compound; symmetry; case; theory; remark; overall reaction energy per removed atom [eV]
HfF4(100); -; reaction Hf* + 4 F* + 2 Ga(NMe2)3(g) → Hf vacancy + HfF2(NMe2)2(g) + 2 GaF(NMe2)2(g) at a top Hf atom (originally bonded to 6 F), 1.52 nm² cell; HSE06-D3(BJ)//r2SCAN+rVV10; r2SCAN+rVV10 missed its lab check on which materials etch; 4.00
GaF3(01-12) with one added GaF3 unit; -; reaction Ga* + 3 F* + Hacac(g) → GaF2(acac)(g) + HF(g) at the added Ga atom (originally bonded to 6 F), 2.01 nm² cell; ωB97M-V//r2SCAN+rVV10; r2SCAN+rVV10 missed its lab check on which materials etch; 1.69
α-AlF₃(011̄2), five-coordinated site; -; reaction Al* + 3 F* + 3 H(Me2amd)(g) → Al vacancy + Al(Me2amd)3(g) + 3 HF(g) (Me2amd = N,N'-dimethylacetamidinate) at a top Al atom (originally bonded to 5 F), 1.92 nm² cell; ωB97M-V//r2SCAN+rVV10; r2SCAN+rVV10 missed its lab check on which materials etch; 6.41
amorphous AlOF; -; reaction Al* + 3 F* + SiH4(g) → Al vacancy + AlHF2(g) + SiH3F(g) at a top Al atom (originally bonded to 4 F and 2 O), in a rebuilt form of the surface, 1.39 nm² cell; rev-vdW-DF2//r2SCAN+rVV10; "r2SCAN+rVV10 missed its lab check on which materials etch; one site of one small amorphous model"; 5.09
bare bixbyite In2O3(111); -; reaction In* + 3 H(Me2amd)(g) → In vacancy holding 3 H + In(Me2amd)3(g) (Me2amd = N,N'-dimethylacetamidinate) at a top In atom (originally bonded to 5 O), 1.78 nm² cell; ωB97M-V//r2SCAN+rVV10; r2SCAN+rVV10 missed its lab check on which materials etch; 0.02
a-HfF₄; -; reaction Hf* + 4 F* + SiH4(g) → Hf vacancy + HfHF3(g) + SiH3F(g) at a top Hf atom (originally bonded to 6 F), 1.39 nm² cell; HSE06-D3(BJ)//r2SCAN+rVV10; "r2SCAN+rVV10 missed its lab check on which materials etch; one site of one small amorphous model"; 3.68
bulk Cu₂O crystal; Pn-3m; etch reaction 1/2 Cu2O(s) + Hacac(g) → Cu(acac)(g) + 0.5 H2O(g); rev-vdW-DF2//r2SCAN+rVV10; only r2SCAN+rVV10 has a lab check's verdict; 1.73
Cu(s); Fm-3m; etch reaction Cu(s) + HBr(g) + PMe3(g) → CuBr(PMe3)(g) + 0.5 H2(g); rev-vdW-DF2//r2SCAN+rVV10; only r2SCAN+rVV10 has a lab check's verdict; -0.46
bulk InF₃ crystal; R-3c; etch reaction InF3(s) + C2H6(g) → InF2(C2H5)(g) + HF(g); RPBE//r2SCAN+rVV10; only r2SCAN+rVV10 has a lab check's verdict; 2.39
bulk ScF₃ crystal; Pm-3m; etch reaction ScF3(s) + HCl(g) → ScF2Cl(g) + HF(g); ωB97M-V//r2SCAN+rVV10; only r2SCAN+rVV10 has a lab check's verdict; 3.89
(100) face of β-ZrF₄; -; reaction Zr* + 4 F* + H(Me2amd)(g) → Zr vacancy + ZrF3(Me2amd)(g) + HF(g) (Me2amd = N,N'-dimethylacetamidinate) at a top Zr atom (originally bonded to 6 F), 1.54 nm² cell; rev-vdW-DF2//r2SCAN+rVV10; r2SCAN+rVV10 missed its lab check on which materials etch; 2.90
surface-fluorinated monoclinic HfO₂(1̄11) (F coverage: 18.3 atoms/nm²); -; reaction Hf* + 4 F* + 2 HCl(g) → Hf vacancy + HfF2Cl2(g) + 2 HF(g) at a top Hf atom (originally bonded to already come out onto the surface, 6.3 Å from its site, and has 6 F), in a rebuilt form of the surface, 1.31 nm² cell; HSE06-D3(BJ)//r2SCAN+rVV10; "r2SCAN+rVV10 missed its lab check on which materials etch; the surface has many rebuilt forms, and lower ones may exist; the surface is metastable, as it has a lower form"; 2.89
adatom-bearing Ru(0001); -; reaction Ru* + 3 Hacac(g) → Ru(acac)3(g) + 1.5 H2(g) at the added Ru atom (originally bonded to 3 Ru), 1.57 nm² cell; r2SCAN+rVV10; not checked against measurements; -0.87
bare α-Al2O3(0001); -; reaction Al* + 3 Hhfac(g) → Al vacancy holding 3 H + Al(hfac)3(g) at a top Al atom (originally bonded to 3 O), 1.37 nm² cell; HSE06-D3(BJ)//r2SCAN+rVV10; r2SCAN+rVV10 missed its lab check on which materials etch; -3.11
Co(s); P63/mmc; etch reaction Co(s) + CO(g) → Co(CO)(g); RPBE//r2SCAN+rVV10; only r2SCAN+rVV10 has a lab check's verdict; 2.51
ZnF₂(110); -; reaction Zn* + 2 F* + 2 Al(CH3)3(g) → Zn vacancy + Zn(CH3)2(g) + 2 AlF(CH3)2(g) at a top Zn atom (originally bonded to 5 F), 1.65 nm² cell; ωB97M-V//r2SCAN+rVV10; r2SCAN+rVV10 missed its lab check on which materials etch; 1.32